DFT results

We ran hybrid DFT (HSE06) on the intermetallic TaCo$_3$ (0001) surface (P6$_3$/mmc) (4.1 Å slab) (remark: doubtful: it includes the strain energy of another functional's geometry) and found that its E$_{surf}$ is 1.54 J/m2.
When the (11-20) surface of Co6PdNi (P3m1) (6.3 Å film) is calculated with EAM (force field), the E$_{surf}$ is 2.07 J/m2.